DFT results

monoclinic LiVO$_2$(IO$_3$)$_2$ (P2$_1$/c) was studied in r2SCAN shifted to the HSE06 gap, where its b-axis refractive index at 589 nm equals 2.03, its principal refractive index at 589 nm (axis nearly normal to the ab plane) equals 2.21 and its refractive index at 589 nm for light polarized at 8° to a equals 2.31. LaTaO3(TeO3) (P-1) was studied in r2SCAN shifted to the HSE06 gap, where its n at 589 nm along the indicatrix axis 33° from the crystallographic c axis equals 2.08, its refractive index at 589 nm for light polarized at 15° to a equals 2.10 and its n (λ = 589 nm, E at 7° to b) equals 2.14.